Calculated properties

With r2SCAN+rVV10, we obtain for a substrate-free Hf0.5Zr0.5O2 film 6 cation layers thick, cut parallel to the (011) plane of the monoclinic P21/c crystal (Hf/Zr/Hf/Zr plane sequence, bare faces) (remark: not checked against measurements) a mean effective coordination number CN_eff for cation plane 1 from the top surface and its counterpart from the bottom surface of 5.25, a mean effective coordination number CN_eff for cation plane 2 from the top surface and its counterpart from the bottom surface of 6.45 and a mean effective coordination number CN_eff for cation plane 3 from the top surface and its counterpart from the bottom surface of 6.8.

With r2SCAN+rVV10, we obtain for a freestanding (111)-oriented HfO2 thin film 5 cation layers thick, cut from the ferroelectric orthorhombic Pca2_1 phase (slab at -3% equibiaxial strain, polar axis along [001], coverage of 1 OH⁻ (positive face) and 1 H⁺ (negative face) per 42 Å²) (remark: not checked against measurements) an effective coordination number in cation layer 1, counted from the positively polarized surface of 6.2, an effective coordination number in cation layer 2, counted from the positively polarized surface of 6.8, an effective coordination number in cation layer 3, counted from the positively polarized surface of 6.8, an effective coordination number in cation layer 4, counted from the positively polarized surface of 6.8 and an effective coordination number in cation layer 5, counted from the positively polarized surface of 6.0.

Calculations on a freestanding (101)-oriented ZrO2 thin film 8 cation layers thick, cut from the ferroelectric orthorhombic Pca2_1 phase (c as the polar axis, uptake of 4 H2O per surface in a 37 Å² cell) with r2SCAN+rVV10 (remark: not checked against measurements; it may have no barrier to the lower form; only metastable) yield an effective coordination number in cation layer 1, counted from the positively polarized surface of 6.4, an effective coordination number in cation layer 2, counted from the positively polarized surface of 6.4, an effective coordination number in cation layer 3, counted from the positively polarized surface of 6.5, an effective coordination number in cation layer 4, counted from the positively polarized surface of 6.3, an effective coordination number in cation layer 5, counted from the positively polarized surface of 6.5 and an effective coordination number in cation layer 6, counted from the positively polarized surface of 6.3.

With r2SCAN+rVV10, we obtain for a (010)-oriented freestanding β-Ga2O3 (C2/m) film 10 cation layers thick (indices based on a 12.2 × 3.0 × 5.8 Å unit cell, +2% in-plane biaxial strain, no adsorbates) (remark: not checked against measurements) a mean effective coordination number CN_eff for cation plane 1 from the top surface and its counterpart from the bottom surface of 4.2, a mean effective coordination number CN_eff for cation plane 2 from the top surface and its counterpart from the bottom surface of 4.4, a mean effective coordination number CN_eff for cation plane 3 from the top surface and its counterpart from the bottom surface of 4.8, a mean effective coordination number CN_eff for cation plane 4 from the top surface and its counterpart from the bottom surface of 4.9 and a mean effective coordination number CN_eff for cation plane 5 from the top surface and its counterpart from the bottom surface of 4.9.

With r2SCAN+rVV10, we obtain for a free-standing (0001) film of 8 cation layers cut from α (corundum, R-3c) Al2O3 (indexed on a 4.8 × 4.8 × 13.0 Å cell, with 1 HF taken up on each face per 20 Å² cell) (remark: not checked against measurements) a mean effective coordination number CN_eff for cation plane 1 from the top surface and its counterpart from the bottom surface of 4.8, a mean effective coordination number CN_eff for cation plane 2 from the top surface and its counterpart from the bottom surface of 5.8, a mean effective coordination number CN_eff for cation plane 3 from the top surface and its counterpart from the bottom surface of 5.8 and a mean effective coordination number CN_eff for cation plane 4 from the top surface and its counterpart from the bottom surface of 5.8.

Calculations on a free-standing rutile (P42/mnm) GeO2(110) slab with 4 cation layers (both faces substituted, each with 2 × (NH instead of O) per 36 Å², 2×1 cell) with r2SCAN+rVV10 (remark: not checked against measurements) yield a mean effective coordination number CN_eff for cation plane 1 from the top surface and its counterpart from the bottom surface of 5.3 and a mean effective coordination number CN_eff for cation plane 2 from the top surface and its counterpart from the bottom surface of 6.0.